Computed values

At the r2SCAN level, zincblende BeTe (temperature: 300) shows a maximum directional lattice thermal conductivity at 300 K from the Boltzmann transport equation with r2SCAN of 77.52 W/(m·K), an isotopically pure average lattice thermal conductivity at 300 K (r2SCAN, BTE) of 153.42 W/(m·K), a 4ph scattering rate Γ_4ph normalised by the total rate for heat-carrying modes at 300 K (BTE with r2SCAN force constants) of 10.1 %, a thermal-conductivity-weighted median phonon mean free path at 300 K from r2SCAN BTE calculations of 162.3 nm, a κ_lat along the a axis at 300 K from the phonon Boltzmann equation in r2SCAN of 77.52 W/(m·K) and a κ_lat,b (300 K, BTE, r2SCAN) of 77.52 W/(m·K).
At the r2SCAN level, triclinic KCaVO4 (space group No. 2) (temperature: 300) shows a maximum directional lattice thermal conductivity at 300 K from the Boltzmann transport equation with r2SCAN of 1.44 W/(m·K), an isotopically pure average lattice thermal conductivity at 300 K (r2SCAN, BTE) of 1.05 W/(m·K), a 4ph scattering rate Γ_4ph normalised by the total rate for heat-carrying modes at 300 K (BTE with r2SCAN force constants) of 16.6 %, a thermal-conductivity-weighted median phonon mean free path at 300 K from r2SCAN BTE calculations of 6.3 nm, a κ_lat along the a axis at 300 K from the phonon Boltzmann equation in r2SCAN of 1.43 W/(m·K) and a κ_lat,b (300 K, BTE, r2SCAN) of 0.90 W/(m·K).
At the r2SCAN level, rhombohedral SiBCP (space group No. 160) (temperature: 300) shows a maximum directional lattice thermal conductivity at 300 K from the Boltzmann transport equation with r2SCAN of 374.37 W/(m·K), an isotopically pure average lattice thermal conductivity at 300 K (r2SCAN, BTE) of 386.81 W/(m·K), a 4ph scattering rate Γ_4ph normalised by the total rate for heat-carrying modes at 300 K (BTE with r2SCAN force constants) of 1.9 %, a thermal-conductivity-weighted median phonon mean free path at 300 K from r2SCAN BTE calculations of 323.7 nm, a κ_lat along the a axis at 300 K from the phonon Boltzmann equation in r2SCAN of 374.37 W/(m·K) and a κ_lat,b (300 K, BTE, r2SCAN) of 374.37 W/(m·K).
According to r2SCAN, CuAlTeS (space group Cc) has a maximum directional lattice thermal conductivity at 300 K from the Boltzmann transport equation with r2SCAN of 7.94 W/(m·K).
At the r²SCAN+rVV10 level, orthorhombic Cs2ZnSnTe4 (space group No. 70) (temperature: 300) shows a maximum directional lattice thermal conductivity at 300 K from the Boltzmann transport equation with r2SCAN of 0.64 W/(m·K), an isotopically pure average lattice thermal conductivity at 300 K (r2SCAN, BTE) of 0.40 W/(m·K), a 4ph scattering rate Γ_4ph normalised by the total rate for heat-carrying modes at 300 K (BTE with r2SCAN force constants) of 18.0 %, a thermal-conductivity-weighted median phonon mean free path at 300 K from r2SCAN BTE calculations of 5.3 nm, a κ_lat along the a axis at 300 K from the phonon Boltzmann equation in r2SCAN of 0.64 W/(m·K) and a κ_lat,b (300 K, BTE, r2SCAN) of 0.28 W/(m·K).
At the r²SCAN+rVV10 level, cubic ordered Ga0.25Al0.75Sb (space group No. 215) shows a maximum directional lattice thermal conductivity at 300 K from the Boltzmann transport equation with r2SCAN of 41.42 W/(m·K).
At the r²SCAN+rVV10 level, rhombohedral ScSbTe3 (space group No. 160) (temperature: 300) shows a maximum directional lattice thermal conductivity at 300 K from the Boltzmann transport equation with r2SCAN of 3.47 W/(m·K), an isotopically pure average lattice thermal conductivity at 300 K (r2SCAN, BTE) of 2.72 W/(m·K), a 4ph scattering rate Γ_4ph normalised by the total rate for heat-carrying modes at 300 K (BTE with r2SCAN force constants) of 7.9 %, a thermal-conductivity-weighted median phonon mean free path at 300 K from r2SCAN BTE calculations of 25.8 nm, a κ_lat along the a axis at 300 K from the phonon Boltzmann equation in r2SCAN of 3.47 W/(m·K) and a κ_lat,b (300 K, BTE, r2SCAN) of 3.47 W/(m·K).
At the r2SCAN level, monoclinic CaMg(TeO3)2 (space group No. 14) (temperature: 300) shows a maximum directional lattice thermal conductivity at 300 K from the Boltzmann transport equation with r2SCAN of 4.58 W/(m·K), an isotopically pure average lattice thermal conductivity at 300 K (r2SCAN, BTE) of 4.01 W/(m·K), a 4ph scattering rate Γ_4ph normalised by the total rate for heat-carrying modes at 300 K (BTE with r2SCAN force constants) of 4.0 %, a thermal-conductivity-weighted median phonon mean free path at 300 K from r2SCAN BTE calculations of 28.9 nm, a κ_lat along the a axis at 300 K from the phonon Boltzmann equation in r2SCAN of 4.29 W/(m·K) and a κ_lat,b (300 K, BTE, r2SCAN) of 3.65 W/(m·K).